Simulation summary

Within DFT (r2SCAN), Nb3InO8 in Cmcm is found to have a calculated density of 4.65 g/cm^3, an energy relative to the most stable decomposition products of 42 meV/atom and a cohesive energy E_c of 6.33 eV per atom.
Cd2I3 in P-3m1 was studied in hybrid DFT (HSE06), where its calculated VBM–CBM gap equals 2.54 eV.
Within DFT (r2SCAN), MgSeO3 in C2/c is found to have a bulk modulus of 48 GPa.
A neutral vacant vanadium site (Va(V)) in VAl2O4 in Imma was studied in r2SCAN+U, where its total magnetic moment change ΔM upon vacancy formation equals 1 Bohr magnetons.
Cu2InGaS4 in I-42m was studied in DFT (r2SCAN), where its volume equals 19.8 Å3/atom.
Be8Hf3Na4 in R-3m was studied in r2SCAN+rVV10, where its calculated VBM–CBM gap equals 0.00 eV.
Bi2NiMn4 in I4/mcm was studied in DFT (r2SCAN), where its E_f equals -0.10 eV per atom.
CuIr in P4/nmm was studied in DFT (r2SCAN), where its calculated density equals 16.50 g/cm^3, its energy relative to the most stable decomposition products equals 23 meV/atom, its cohesive energy E_c equals 5.47 eV per atom and its DOS at E_F equals 0.53 per eV per atom.
The (11-1) surface of Cs3LuH6 in P21/c was studied in DFT (r2SCAN) (remark: about 1.1 eV more on a face of like energy), where its semilocal electron affinity χ = E_vac − E_C equals 0.53 eV and its ionisation energy I at the semilocal level equals 3.72 eV.
Within DFT (r2SCAN), the (131) VTi2N3 surface in C2/m is found to have a work function Φ of 2.90 eV.
MgCaTe2 in Pnma was studied in r2SCAN+rVV10, where its volume equals 29.0 Å3/atom.
CoFe3B8 in Pm was studied in DFT (r2SCAN), where its E_f equals -0.10 eV per atom.
Within DFT (r2SCAN), Al3Ir4ZrBa in P4/mmm is found to have a net magnetic moment μ of 0.00 Bohr magnetons per atom.
Tc2WTi in Fm-3m was studied in DFT (r2SCAN), where its calculated VBM–CBM gap equals 0.00 eV.
Within HISS, AlCuGe2P4 in Pc is found to have a calculated HISS band gap of 1.66 eV and a calculated HISS minimum direct gap minus fundamental gap of 0.29 eV.
Within DFT (r2SCAN), AlHfSbO6 in P42nm is found to have a calculated density of 7.10 g/cm^3, an energy relative to the most stable decomposition products of 44 meV/atom and a cohesive energy E_c of 6.05 eV per atom.
GdNb15C16 in Im-3m was studied in DFT (r2SCAN), where its bulk modulus equals 294 GPa.
WTi2 in P-3m1 was studied in DFT (r2SCAN), where its net magnetic moment μ equals 0.00 Bohr magnetons per atom.
Within a learned potential, on a structure that the potential relaxed and DFT didn't, HfSc2La2N5 in R-3m is found to have a volume of the MLFF-optimized structure without DFT optimization of 13.71 Å3/atom, an E_f (MLIP energy and geometry, not DFT-relaxed) of -1.736 eV per atom and a MLIP energy above competing phases (MLIP-relaxed structure, no DFT relaxation) of 113 meV/atom.
In2Zn7Te9 in R3m was studied in DFT (r2SCAN), where its bulk modulus equals 46 GPa.
AlNiCu2 in P4/mmm was studied in DFT (r2SCAN), where its calculated density equals 7.60 g/cm^3, its energy relative to the most stable decomposition products equals 52 meV/atom, its cohesive energy E_c equals 4.29 eV per atom and its DOS at E_F equals 0.50 per eV per atom.
The (031) surface of Gd2FeSbO7 in Imma was studied in r2SCAN+U (remark: may be polar), where its γ_surf equals 1.25 J/m^2.
Within DFT (r2SCAN), Pt2Ni9W in C2/m is found to have a volume of 11.7 Å3/atom.
Ga6InNi8Hf in Pm-3m was studied in r2SCAN+rVV10, where its modulus of elasticity in shear equals 52 GPa and its E-modulus equals 141 GPa.
Within r2SCAN+rVV10, GaYTe in P-3m1 is found to have a modulus of elasticity in shear of 19 GPa and an E-modulus of 47 GPa.
BiLa2O2 in Cmce was studied in DFT (r2SCAN), where its net magnetic moment μ equals 0.00 Bohr magnetons per atom.
Hg10GeTcTe4S8 in P1 was studied in r2SCAN+rVV10, where its net magnetic moment μ equals 0.00 Bohr magnetons per atom.
Within DFT (r2SCAN), the (001) GaNbMn2 surface in Cmcm is found to have a work function Φ of 4.51 eV.
Within hybrid DFT (HSE06), SnHgK2S4 in I-42m is found to have a calculated VBM–CBM gap of 2.96 eV.
Within the study of adsorption in HSE06+D4 (starting from r2SCAN's structures), the (01-15) palmierite-type Nb2Ba3O8 surface in R-3m is found to have a F adsorption energy (HSE06+D4) of 0.93 eV.
the (001) TiCr2O8 surface in C2/m was studied in HSE06, as a correction to r2SCAN+rVV10 (remark: the crystal distorts in a learned potential), where its HSE06 ionisation potential (IP) for the lowest-energy facet equals 9.44 eV and its EA (HSE06) equals 6.64 eV.
Sc14K4Se21 in C2/m was studied in DFT (LDA), where its volume equals 23.9 Å3/atom.